compound, space group, system, functional, remark, result
MgHgZnS₃, #156, "indium-for-mercury substitution (site 2 of 2), site fraction 1/8", HSE06, "doubtful: a missing or small moment may come from starting with too little spin, or none", calculated maximum bandgap in the neighbourhood of the Fermi energy 1.302 eV; calculated HOMO-LUMO energy gap ΔEHL 0.000 eV; net spin magnetic moment per cell 0.000 μB; largest local magnetic moment (spin contribution) 0.000 μB
MgHg3Zn2S6, Cm, "neutral S vacancy (next to 3 Hg and 1 Mg), 36-atom cell", HSE12, -, calculated maximum bandgap in the neighbourhood of the Fermi energy 2.744 eV; calculated HOMO-LUMO energy gap ΔEHL 2.744 eV